{"compound": "bare TiN(100)", "system": "reaction [C6H4N3]* + Ru(tmm)(CO)3 → [C6H4N3]Ru(tmm)(CO)2* + CO (Ru(tmm)(CO)3 = tricarbonyl(trimethylenemethane)ruthenium) at a full inhibitor layer of benzotriazole (bound by benzotriazole → C6H4N3* + ½ H2; 5.0 per nm²), 1.78 nm² cell, gas at 10 Pa", "method": "transition-state theory on optB88-vdW//r2SCAN+rVV10", "remark": "not checked against measurements; from a constrained structure, not a true saddle; other bonds change too; the final products' energy is unknown; with estimated vibrations", "log10 of the net rate per site in s⁻¹ at 150 °C, ignoring competing reactions": -71.1, "log10 of the net rate per site in s⁻¹ at 250 °C, ignoring competing reactions": -58.0, "log10 of the net rate per site in s⁻¹ at 350 °C, ignoring competing reactions": -49.0}
{"compound": "a-SiO2 (4.1 OH/nm²)", "system": "full inhibitor layer of p-toluidine (bound by toluidine + OH* → C7H8N* + H2O), 1.45 nm² cell, 3.4 molecules per nm²", "method": "rev-vdW-DF2//r2SCAN+rVV10", "remark": "r2SCAN+rVV10 missed its lab check on layers' densities and losses; one patch of a glass that a learned potential made; the full layer is unfavourable at 200 °C and 100 Pa; the slab has a lower form; this layer may not form", "average reaction energy per molecule [eV]": 0.12, "ΔEr of re-attaching the weakest-held molecule [eV]": 0.04}